* pentatitanium trisilicide in P63/mcm, carbon diffusing interstitially, at the highest-energy saddle point for 3D diffusion, C coordinated by 2 Si and 3 Ti: DFT (r2SCAN) nearest C–Si separation 1.81 Å, nearest C–Ti separation 1.96 Å, distance from C to the nearest ideal Si lattice site 1.23 Å, jump length of C 1.61 Å
* C replacing Si at a (111) twin boundary in NiSi (MnP-type), solute concentration per unit boundary area: 2.63 nm⁻²: DFT (r2SCAN) shortest C-Si contact 1.88 Å, shortest C-Ni contact 2.01 Å, net Bader charge of the C solute atom -1.38 e, solute-induced expansion normal to the boundary (relative to the clean boundary) -0.22 Å
* zirconium disilicide in Cmcm, C trapped at a vacancy of Zr, 3 Si and 1 Zr around the carbon atom: DFT (r2SCAN) nearest C–Si separation 1.83 Å, nearest C–Zr separation 2.30 Å, C–vacancy distance (vacancy on the nearest ideal Zr site) 1.60 Å